First-principles data

Formula, Case, Method, Remark, Result
scission of surface-bound Ru(CH2CHCH2)2 into surface-bound Ru(CH2CHCH2) and CH2CHCH2 on Ru(0001), -, harmonic transition-state theory on RPBE//rev-vdW-DF2, "the barrier may be far too high, as the path may not begin at the reactant's lowest pose", decadic logarithm of the forward rate coefficient in s⁻¹ at 200 °C 9.5; decadic logarithm of the forward rate coefficient in s⁻¹ at 300 °C 10.2; decadic logarithm of the forward rate coefficient in s⁻¹ at 400 °C 10.6; log10 of the reverse reaction rate per site in s⁻¹ at unit coverages and 300 °C 4.5
the reaction CH3NCH* → CH3NC* + H* on Ni-terminated δ-Ni2Si(100) (axes b < a < c), -, harmonic transition-state theory on optB88-vdW//rev-vdW-DF2, the same calculation in rev-vdW-DF2 missed its lab check on barriers, decadic logarithm of the forward rate coefficient in s⁻¹ at 200 °C 2.8; decadic logarithm of the forward rate coefficient in s⁻¹ at 300 °C 4.7; decadic logarithm of the forward rate coefficient in s⁻¹ at 400 °C 6.1; log10 of the reverse reaction rate per site in s⁻¹ at unit coverages and 300 °C 6.0
the reaction Ta(N(CH3)2)3(NH3)* → Ta(N(CH3)2)3(NH2)* + H* on N-terminated ε-TaN(10-11), -, harmonic transition-state theory on r²SCAN+rVV10//rev-vdW-DF2, the same calculation in rev-vdW-DF2 missed its lab check on barriers, decadic logarithm of the forward rate coefficient in s⁻¹ at 200 °C 10.1; decadic logarithm of the forward rate coefficient in s⁻¹ at 300 °C 10.6; decadic logarithm of the forward rate coefficient in s⁻¹ at 400 °C 11.0; log10 of the reverse reaction rate per site in s⁻¹ at unit coverages and 300 °C -5.8
C2H5* dissociation to CH3CH* and H* on NiSi(010) with mixed Ni/Si termination (indexed with b < a < c), -, harmonic transition-state theory on optB88-vdW//rev-vdW-DF2, the same calculation in rev-vdW-DF2 missed its lab check on barriers, decadic logarithm of the forward rate coefficient in s⁻¹ at 200 °C 0.7; decadic logarithm of the forward rate coefficient in s⁻¹ at 300 °C 2.9; decadic logarithm of the forward rate coefficient in s⁻¹ at 400 °C 4.4; log10 of the reverse reaction rate per site in s⁻¹ at unit coverages and 300 °C 2.1
the reaction MoH2Cp2* → MoHCp2* + H* on Mo(111), -, harmonic transition-state theory on optB88-vdW//rev-vdW-DF2, the same calculation in rev-vdW-DF2 missed its lab check on barriers; it probably has a faster way to split, decadic logarithm of the forward rate coefficient in s⁻¹ at 200 °C 11.9; decadic logarithm of the forward rate coefficient in s⁻¹ at 300 °C 12.1; decadic logarithm of the forward rate coefficient in s⁻¹ at 400 °C 12.3; log10 of the reverse reaction rate per site in s⁻¹ at unit coverages and 300 °C -2.4; log10 of the reactive sticking probability at 300 °C 0.0
the reaction AlH3(N(CH3)3)* → AlH3* + N(CH3)3* on Al/Ni-terminated NiAl(110) precovered with 22.4 Ni per nm², 0.94 nm² cell, harmonic transition-state theory on rev-vdW-DF2, "this method missed its lab check on clean surfaces' barriers; a bond is so stretched that an adsorbate may be little more than its pieces; an adsorbed state may be short-lived; it may split as it lands; the barrier may be far too high, as the path may not begin at the reactant's lowest pose; only an estimate, as no saddle converged; may be too fast, as any rise to the separated fragments isn't counted", decadic logarithm of the forward rate coefficient in s⁻¹ at 200 °C 2.6; decadic logarithm of the forward rate coefficient in s⁻¹ at 300 °C 4.5; decadic logarithm of the forward rate coefficient in s⁻¹ at 400 °C 5.8
the reaction SiHBr2* → SiHBr* + Br* on Si-terminated C54-TiSi2(111), -, harmonic transition-state theory on rev-vdW-DF2, this method missed its lab check on barriers; the saddle has no imaginary mode on a rigid slab, decadic logarithm of the forward rate coefficient in s⁻¹ at 200 °C 11.4; decadic logarithm of the forward rate coefficient in s⁻¹ at 300 °C 11.6; decadic logarithm of the forward rate coefficient in s⁻¹ at 400 °C 11.8; log10 of the reverse reaction rate per site in s⁻¹ at unit coverages and 300 °C 10.1
the reaction TaBr5* + AlCl3* → AlBrCl3* + TaBr4* on Al-terminated Al3Ta(110), -, harmonic transition-state theory on r²SCAN+rVV10//rev-vdW-DF2, "the same calculation in rev-vdW-DF2 missed its lab check on barriers; close to its periodic image, so may depend on the cell's size; further bonds break past the saddle", "log10 of the forward rate constant in s⁻¹ at 200 °C, per site at unit coverages 4.9; log10 of the forward rate constant in s⁻¹ at 300 °C, per site at unit coverages 6.1; log10 of the forward rate constant in s⁻¹ at 400 °C, per site at unit coverages 6.9; log10 of the reverse reaction rate per site in s⁻¹ at unit coverages and 300 °C -0.2"